We ran r2SCAN meta-GGA on a Ga dangling bond (backed by three N) with added F near the interface of SiO2 on the polar faces of Al0.25Ga0.75N (0.6 Å into the Al0.25Ga0.75N from interface 1, the metal face, (0001), of Al0.25Ga0.75N against SiO2) (remark: one site in one model; the site was built around H, so may be tight; a lower structure may be missing; the passivant also bonds to other atoms; not checked against measurements) and found that its binding energy (positive if bound) relative to interstitial F 4.8 Å into the Al0.25Ga0.75N (Fermi level at the VBM of Al0.25Ga0.75N) is 2.22 eV, its binding energy (positive if bound) relative to interstitial F 4.8 Å into the Al0.25Ga0.75N (Fermi level at mid-gap of Al0.25Ga0.75N) is 3.31 eV and its binding energy (positive if bound) relative to interstitial F 4.8 Å into the Al0.25Ga0.75N (Fermi level at the CBM of Al0.25Ga0.75N) is 2.79 eV.

When a Zn atom (bonded to 4 O and 1 H; to 4 O without the defect; 1.79 Å from the defect) at interstitial H (charge -1; as H on metal; nearest metals Zn at 1.7 Å, Zn at 1.8 Å, In at 2.2 Å, Zn at 2.5 Å and In at 3.2 Å) in amorphous InGaZnO4 is calculated with r2SCAN meta-GGA (remark: not checked against measurements; a learned potential made the glass; usually not the lowest form at this charge; without the cell's charged background, about 0.2 eV higher per unit of positive charge; with the core hole its sign may differ), the initial-state Zn 1s core-level shift (CLS) from the mean Zn binding energy in the defect-free film is -0.01 eV and the initial-state Zn 1s core-level binding energy shift relative to the same atom in the defect-free structure is -0.15 eV.

We ran harmonic transition-state theory on rev-vdW-DF2 on the elementary step OH* + * → H* + O* on Ru(0001) with 11.8 O/nm² pre-adsorbed (1.02 nm² cell) (remark: this method missed its lab check on clean surfaces' barriers; the layer rearranges into a higher form than its reference, and a lower one may exist) and found that its base-10 logarithm of the forward reaction rate constant in s⁻¹ at 200 °C is 0.0, its base-10 logarithm of the forward reaction rate constant in s⁻¹ at 300 °C is 2.3, its base-10 logarithm of the forward reaction rate constant in s⁻¹ at 400 °C is 3.9 and its common logarithm of the rate constant of the back reaction in s⁻¹ per site, at 300 °C and unit coverages is 5.0.

When the aqueous conversion of [MnF3(H2O)3]⁻ (octahedral, sextet) to [MnF3(H2O)2]⁻ (square pyramidal, sextet) (balanced by liquid water) is calculated with ωB97M-V/SMD//B3LYP-D4 with 12 explicit outer waters and a learned potential's vibrations (remark: not checked against measurements; unsure by about 10 kJ/mol), the ΔG°(25 °C) is 13.0 kJ mol⁻¹.

We ran r2SCAN + Kubo-Greenwood on PBEsol geometries on a-TiSi2 (melt-quenched, atoms at rest) (remark: this method missed its lab check on glasses; such Si-rich glasses come out far too low; a learned potential made the glass) and found that its ρ0 is 180 uOhm cm.

We ran r2SCAN meta-GGA on an O atom (neighbours Ga at 1.83 Å (which has 4 O), Ga at 1.92 Å (3 O), In at 2.14 Å (4 O); 2.86 Å from the defect) at an O vacancy (charge +1; the missing O was bonded to 3 Ga; nearest metals Ga at 1.9 Å, Ga at 2.2 Å, Ga at 2.2 Å, Ga at 3.3 Å and In at 3.3 Å) in amorphous InGaO_x (In/Ga = 1/1) (remark: a learned potential made the glass; it may ionize in a larger cell; this form is never the stable one in HSE06) and found that its s contribution to the local spin moment in the PAW sphere is 0.009 electrons and its p-electron spin moment of the atom within its PAW sphere is 0.033 electrons.

We ran HSE06 hybrid DFT on Fe on Si's site in diamond cubic Si in Fd-3m (charge +1, spin 3/2, about Cs symmetry, nucleus: Si with 4 Si at 2.32 to 2.36 Å, 3.95 Å from the atom with the most spin, mean of 2 alike) (remark: not fully relaxed; may be spin-contaminated; not a gapped ground state in this method; sensitive to the k-mesh; the isotropic part lacks core polarization) and found that its smallest-magnitude principal value of the ²⁹Si hyperfine tensor is -2.95 MHz, its median-magnitude eigenvalue of A(²⁹Si) is -3.92 MHz and its largest-magnitude principal value of the ²⁹Si hyperfine tensor is -5.37 MHz.

When GaEt3 adsorbed on bare bixbyite In2O3(111) (coverage 0.56 per nm², intact) is calculated with ωB97M-V//r2SCAN+rVV10 (remark: not checked against measurements), the adsorption energy, defined as E(adsorbate/surface) − E(surface) − E(free adsorbate) is -1.89 eV.

When YNi3Ga2 in No. 191 (r2SCAN structure) is calculated with DFT (PBEsol), the ρλ along the a axis at constant λ is 39.1 ×10⁻¹⁶ Ω m², the c-axis ρ₀λ figure of merit in the constant-mean-free-path approximation is 6.47 ×10⁻¹⁶ Ω m² and the ρλ product (constant mean free path, from the direction-averaged conductivity) is 14.6 ×10⁻¹⁶ Ω m².

When Ge_2O≡Ge dangling bond near the Ge(001)/GeO2 interface (0.8 Å into the Ge from interface 1, Fermi level at the VBM of Ge, against H2 molecules) is calculated with HSE06 hybrid DFT (remark: one site in one model; not checked against measurements), the E^f (q = +1), H-passivated site as reference is 0.72 eV, the E^f (q = 0), H-passivated site as reference is 0.68 eV and the E^f (q = -1), H-passivated site as reference is 0.93 eV.

We ran r2SCAN meta-GGA on an O atom (bonded to 1 Ga and 2 Zn; 2.98 Å from the defect) at interstitial H (charge +1; as a hydroxyl; nearest metals Zn at 2.3 Å, Zn at 2.4 Å, Zn at 2.5 Å, Zn at 2.7 Å and Zn at 3.0 Å) in amorphous GaZnO_x (Ga/Zn = 1/5) (remark: such values missed their lab check; a learned potential made the glass) and found that its ¹⁷O C_Q is 3.57 MHz and its η (EFG) is 0.03.

We ran HSE06 on r2SCAN geometries on an O atom (bonded to 1 In, 1 Ga and 2 Zn; to 1 In, 1 Ga and 3 Zn without the defect; 3.41 Å from the defect) at an O vacancy (charge +2; the missing O was bonded to 1 In and 2 Ga; nearest metals Ga at 2.6 Å, In at 2.7 Å, Ga at 2.8 Å, Zn at 3.3 Å and Ga at 3.3 Å) in a-InGaZnO (In:Ga:Zn = 2:1:2) (remark: such values missed their lab check; a learned potential made the glass) and found that its ¹⁷O C_Q is 2.60 MHz.

When the reaction H(g) → H(surface) on initially bare Ni(100), after adsorbing 4.2 H per nm² (0.96 nm² cell) is calculated with rev-vdW-DF2//r2SCAN+rVV10 (remark: r2SCAN+rVV10 missed its lab check; a rebuilt layer, which a real surface needn't reach; its electronic state is in doubt), the average ΔE of reaction over the coverage range from zero to the present coverage is -2.91 eV.

When CHOH(a) → HCO(a) + H(a) on the Al-terminated (110) face of Al3Ti is calculated with rev-vdW-DF2 (remark: not checked against measurements), the reaction energy at infinite separation of the adsorbed species is -0.62 eV.

We ran LC-ωPBE-D3(BJ)/SMD//B3LYP-D4 with no outer waters on the aqueous conversion of [Sr(H2PO4)(H2O)7]⁺ (square antiprismatic, singlet, ligand bound by 1 phosphoryl O, protonated at phosphoryl O ×2) to [Sr(H2PO4)(H2O)6]⁺ (capped trigonal prismatic, singlet, ligand bound by 1 phosphoryl O, protonated at phosphoryl O ×2) (balanced by liquid water; ligand, in any protonation state: phosphate) (remark: not checked against measurements) and found that its ΔG°(25 °C) is 0.4 kJ mol⁻¹.

When the aqueous cleavage of the Si-N bond of Si(OSi(OH)3)(OH)2-NHSiH3 (a cluster model of nitride with silica on it) by acid hydrolysis with H3O⁺ (3 further explicit waters, etchant at 1 mol/L, associative path) is calculated with PBE0-D3(BJ)/SMD//B3LYP-D4 (remark: this method missed its lab check; ωB97M-V's Si-N barriers are far below those from measured etch rates), the Δ‡G at 25 °C (greatest increase from the reactants or any preceding local minimum) is 38.7 kJ mol⁻¹ and the base-10 logarithm of the per-bond Eyring rate in s⁻¹ at 25 °C and an etchant concentration of 1 mol L⁻¹ is 6.0.

When an O vacancy near the interface of SiO2 on the polar faces of 4H-SiC (5.0 Å into the amorphous SiO2 from interface 1, the Si face, (0001), of 4H-SiC against SiO2, at a site bonded to 2 Si) is calculated with HSE06 hybrid DFT (remark: one site in one model; shallow levels aren't counted), the charge state stable throughout the bandgap of 4H-SiC is 0.00 e.

We ran PBEsol ΔSCF on r2SCAN+rVV10 geometries on an F atom (bonded to Mo; F-Mo 1.82 Å; one of 2 alike) of intact adsorbed MoF6 on bare (-111) surface of monoclinic HfO2 (coverage 0.76 per nm²) (remark: its lab check passed, but had no case like this; at best metastable, as a reacted form is lower; less sure, as electrons probably drifted into a level that the hole pulls down) and found that its F 1s core-level binding energy (CLBE, from the surface's pre-adsorption vacuum level, aligned to one measured peak) is 690.86 eV.

When a freestanding 0.37 nm thick membrane with (111) surface orientation, made of TiN in No. 225 (3 atomic layers, both faces Ti-terminated, 300 K, current along [1-21]) is calculated with RPBE on rescaled r2SCAN geometries (remark: not checked against measurements), the ballistic electrical conductance per unit transverse length is 5.96 G₀/nm, the conductance per unit cross-section in the ballistic limit is 1.25 ×10¹⁵ S/m², the per-area ballistic conductance ratio (G/A)/(G/A)_bulk is 0.993, the conductivity relative to bulk at the same constant relaxation time is 0.355 and the max(Gup, G_down)/G_total in the ballistic limit is 50 %.

When the reaction Ga(NMe2)2* + F* → Ga vacancy + GaF(NMe2)2(g) at a top Ga atom (originally bonded to 3 F and 2 O) on fluorinated β-Ga2O3 (010) surface with an F coverage of 11.6 nm⁻² (1.37 nm² cell) is calculated with HSE06-D3(BJ)//r2SCAN+rVV10 (remark: not checked against measurements; a state may be metastable; the surface is metastable, as it has a lower form), the etch product desorption energy is 5.17 eV.

When the point defect P_Al in corundum (Al2O3) (net spin 0 μB at charge 0 and 1 μB at charge -1) is calculated with HSE06 hybrid DFT (remark: from an extrapolated curve; such barriers missed their lab check, and real ones can be far lower), the classical e⁻ capture barrier (CCD curve crossing, q_initial = 0) is 0.21 eV and the electron capture barrier from Marcus theory (initial charge state 0) is 0.10 eV.

We ran DFT (PBEsol) on Al lattice sites left vacant at random in RuAl in No. 221 (11.8 per 100 lattice sites, or 24% of the Al sites) and found that its closest Al···Al contact is 2.66 angstrom, its smallest separation between any aluminum atom and its nearest ruthenium neighbour is 2.40 angstrom and its closest Ru···Ru contact is 2.26 angstrom.

When gaseous MoCl2(OMe) (name: dichloro(methoxo)molybdenum) is calculated with ωB97M-V without VV10//ωB97X-D3(BJ), the electric dipole moment is 3.05 D.

We ran HSE06 hybrid DFT on HfO2 in the polar orthorhombic (Pca2₁) phase with anion-site N (9.38%) and compensating vacancies on 4.69% of the O sites (stress-free, Hf32O55N6 cell) (remark: not checked against measurements; the polar phase is strongly distorted) and found that its calculated electronic band gap (counting any defect levels) is 4.84 eV.

When the gas-phase dissociative electron attachment e⁻ + GeMe2(NH2) → GeMe(NH2)⁻ + CH3 is calculated with CCSD(T)//ωB97X-D3(BJ) (remark: not checked against measurements), the thermodynamic threshold (T = 0 K) is 1.49 eV.

When Br⁻ production by DEA to gas-phase AsOBr2 with AsOBr as the neutral fragment is calculated with ωB97M-V//ωB97X-D3(BJ) (remark: not checked against measurements), the thermodynamic threshold (T = 0 K) is -2.50 eV.

When the gas-phase reaction InMe2(dmp) + H2O → InMe(OH)(dmp) + CH4 (dmp: 3-dimethylaminopropyl) is calculated with transition-state theory on CCSD(T)//PBE0-D3(BJ) (remark: not checked against measurements; the barrier from the reactants' complex may be much higher), the log10 of the pseudo-first-order rate coefficient (s⁻¹) at 200 °C under 100 Pa of the co-reactant is -5.8, the log10 of the pseudo-first-order rate coefficient (s⁻¹) at 300 °C under 100 Pa of the co-reactant is -4.4 and the log10 of the pseudo-first-order rate coefficient (s⁻¹) at 400 °C under 100 Pa of the co-reactant is -3.4.

When H2 adsorbed on a full inhibitor layer of 3-hexyne (bound by hexyne + H* → C6H11*; 3.0 per nm²) on hydroxylated monoclinic ZrO2(-111) with 4.5 bridging OH nm⁻² (1.33 nm² cell) is calculated with optB88-vdW//r2SCAN+rVV10 (remark: r2SCAN+rVV10 missed its lab check on layers' densities and losses), the energy of molecular adsorption, with negative values meaning bound is -0.07 eV.

When a surface O atom (bonded to H and Si, and to Al of the adsorbate; level with the adsorbate-free surface's top heavy atom) beside the adsorbed product of the step O-AlMe(OiPr)* + H → O-Al(OiPr)* + CH4 (earlier: AlMe2(OiPr) monomer binds at O-H and loses Me as CH4) on (101) surface of α-cristobalite SiO2 with a single-silanol density of 4.9 nm⁻² (coverage 0.61 per nm²) is calculated with r2SCAN+rVV10 (remark: the product may have lower forms), the r(O-H) is 0.97 angstrom, the r(O-Si) is 1.69 angstrom and the d(O–Al_ads) is 2.00 angstrom.

When wurtzite GaN with 12.5% Be and 12.5% Sn on the cation sublattice (stress-free, one quasi-random Ga36Be6Sn6N48 cell, single domain) is calculated with DFT-LDA (remark: not checked against measurements), the e33 is 0.94 C/m², the e31 is -0.49 C/m², the e15 is -0.32 C/m² and the piezoelectric stress constant e31,f of a clamped thin film is -0.74 C/m².

When MoO2Cl2 + H2 → MoH(O)(OH)Cl2 (addition, gas phase) is calculated with CCSD(T)//ωB97X-D3(BJ) (remark: not checked against measurements), the enthalpy of reaction at 298 K is 76.3 kJ mol⁻¹.

When a Zn atom (bonded to 4 O at 1.94 to 2.04 Å) in a-InGaZnO (In:Ga:Zn = 5:1:3) (defect-free, quenched sample 2) is calculated with HSE06 on r2SCAN geometries (remark: such values missed their lab check; a learned potential made the glass), the C_Q(⁶⁷Zn) is 18.3 MHz.